{"compound": "Fe2Rh3", "space_group": "C2/m", "method": "r2SCAN", "iron 3d density of states at the Fermi energy per eV per iron atom": 0.85, "rhodium 4d density of states at the Fermi energy per eV per rhodium atom": 0.87}
{"compound": "Gd(SO4)F", "space_group": "Pnma", "method": "r2SCAN", "largest spin magnetic moment in an atom-centered sphere [μ_B]": 6.85, "energy change from the most favourable altermagnetic order to the most favourable competing order [meV per magnetic atom]": 0.0}
{"compound": "F6RaW", "space_group": "C2/m", "method": "r2SCAN+U shifted to the HSE06 gap", "refractive index n at 36° from [100] (λ = 589 nm)": 1.61, "real part of the refractive index for E ∥ b at 589 nm": 1.63, "refractive index n for 589 nm light polarised at 48° to the c axis": 1.66}
{"compound": "TiNi12Sn3", "space_group": "P4/mmm", "method": "r2SCAN", "absorptive part of the interband relative permittivity at 0.5 eV": 43, "absorptive part of the interband relative permittivity at 0.75 eV": 70, "absorptive part of the interband relative permittivity at 1 eV": 72, "absorptive part of the interband relative permittivity at 1.25 eV": 65, "absorptive part of the interband relative permittivity at 1.5 eV": 47, "absorptive part of the interband relative permittivity at 2 eV": 23}
{"compound": "In3Sc2Zr", "space_group": "P4/mmm", "method": "r2SCAN", "volume dependence of the magnetic moment, ∂ln m/∂ln V": 0.74, "bulk modulus [GPa]": 81.2}
{"compound": "F4KPu", "space_group": "P4/mmm", "method": "r2SCAN+U", "E_form [eV atom⁻¹]": -3.8}
{"compound": "AgAu3In4La2", "space_group": "P-4m2", "method": "r2SCAN", "mean atomic volume [A^3/atom]": 24}
{"compound": "In2Li2Mg2NiPt", "space_group": "P-4m2", "method": "r2SCAN", "number of electrons in occupied 5p states per In atom": 3.0, "centroid of the occupied In 5p PDOS (EF = 0) [eV]": -2.71}
{"compound": "Zn8Zr", "space_group": "I4/mmm", "method": "r2SCAN", "mean atomic volume [A^3/atom]": 15}
{"compound": "CeIr3", "space_group": "R-3m", "method": "r2SCAN", "intensity reflection coefficient at 450 nm [%]": 60, "intensity reflection coefficient at 550 nm [%]": 63, "intensity reflection coefficient at 633 nm [%]": 67, "intensity reflection coefficient at 650 nm [%]": 67}
{"compound": "Ba2FP", "space_group": "P3m1", "method": "HSE06", "calculated direct gap Eg^dir [eV]": 1.91, "calculated band gap including spin-orbit coupling [eV]": 1.79}
{"compound": "Cl2F4K2W", "space_group": "C2/m", "method": "r2SCAN+U", "number of electrons in occupied 2p states per F atom": 5.6, "DOS-weighted average of E − E_VBM over occupied F 2p states [eV]": -4.69}